With B3LYP-D4/C-PCM with 12 explicit outer waters, we obtain for aqueous-phase [In(NH2OH)3(H2O)3]3+ (octahedral, singlet, ligand bound by 3 O on N, protonated at amine N ×3; ligand, in any protonation state: hydroxylamine) a mean bond length from In to the ligand's O on N of 2.197 Å, a mean In–O(aqua) distance of 2.200 Å, a total number of HBs donated to the outer solvating waters of 10 and a number of hydrogen bonds accepted from outer-sphere water molecules of 4.